Computed values

With PBE+D3(BJ), we obtain for a neutral P vacancy (site 1 of 4) in B5NP4 (space group Cm) (30-atom cell, from the pure elements) (remark: doubtful: it includes the strain energy of another functional's geometry) a defect formation energy of 5.0 eV. With PBE, we obtain for the V$_\text{Sn}^{×}$ defect in stannite Cu$_{2}$HgS$_{4}$Sn (32-atom cell, from the pure elements) a defect formation energy of 3.3 eV. Calculations on the Zn$_\text{Cd}^{×}$ defect (site 2 of 3) in ordered Cd$_{0.5}$Zn$_{0.5}$Se$_{0.5}$Te$_{0.5}$ (space group Cm) (24-atom cell, from the pure elements) with SevenNet-0 (machine-learned potential) yield a defect formation energy of 0.0 eV. With PBEsol, we obtain for the Li$_\text{i}^{×}$ defect in phenacite-type Ge$_{3}$N$_{4}$ (28-atom cell, N-rich) a defect formation energy of 0.6 eV. With PET-OMat-S (machine-learned potential), we obtain for the Ge$_\text{i}^{×}$ defect in ordered Si$_{0.5}$Ge$_{0.5}$ (space group R3m) (32-atom cell, Ge-rich) a defect formation energy of 3.4 eV. Calculations on the V$_\text{Li}^{×}$ defect (site 2 of 2) in ordered LiTa$_{0.5}$Nb$_{0.5}$O$_{3}$ (space group R3) (40-atom cell, from the pure elements) with PET-OMat-S (machine-learned potential) yield a defect formation energy of 4.2 eV. Calculations on the V$_\text{O}^{×}$ defect in anatase-type O$_{2}$Zr (30-atom cell, O-rich) with revPBE (remark: doubtful: it includes the strain energy of another functional's geometry) yield a defect formation energy of 6.2 eV. With PBEsol, we obtain for the V$_\text{S}^{×}$ defect (site 2 of 4) in Mg$_{5}$S$_{6}$Zn (space group Cmmm) (24-atom cell, from the pure elements) a defect formation energy of 3.1 eV. Calculations on the Mo$_\text{Al}^{×}$ defect (next to 8 Al, 1 Mo and 3 Ti) in Al$_{6}$MoTi (space group C2/m) (24-atom cell, from the pure elements) with PET-MAD-S 1.6 (machine-learned potential) yield a defect formation energy of 1.0 eV. Calculations on a neutral P interstitial in AlPS2Se2 (space group P-4) (24-atom cell, from the pure elements) with PBE+D3(BJ) yield a defect formation energy of 1.2 eV. With revTPSS, we obtain for the V$_\text{In}^{×}$ defect in Al$_{5}$In (space group C2/m) (36-atom cell, In-rich) (remark: doubtful: it includes the strain energy of another functional's geometry) a defect formation energy of 0.5 eV. Calculations on a neutral Sc vacancy in ScInO3 (space group R-3) (40-atom cell, from the pure elements) with r²SCAN yield a defect formation energy of 14.2 eV. Calculations on the H$_\text{i}^{×}$ defect in ordered CoGe$_{0.25}$Si$_{0.75}$ (space group R3) (32-atom cell, from the pure elements) with PBE (remark: doubtful: it includes the strain energy of another functional's geometry) yield a defect formation energy of 0.8 eV. Calculations on the O$_\text{i}^{×}$ defect in ordered Ge$_{0.25}$Si$_{0.75}$O$_{2}$ (space group Pmmm) (36-atom cell, from the pure elements) with PW91 (remark: doubtful: it includes the strain energy of another functional's geometry) yield a defect formation energy of 4.7 eV. Calculations on the V$_\text{Hf}^{×}$ defect in ordered Hf$_{0.5}$Ti$_{0.5}$C (space group R$\bar{3}$m) (28-atom cell, from the pure elements) with LDA yield a defect formation energy of 9.4 eV. Calculations on the Ge$_\text{Se}^{×}$ defect in ordered GeS$_{0.5}$Te$_{0.25}$Se$_{0.25}$ (space group Pm) (32-atom cell, from the pure elements) with SevenNet-l3i5 (machine-learned potential) (remark: doubtful: it includes the strain energy of another functional's geometry) yield a defect formation energy of 1.6 eV.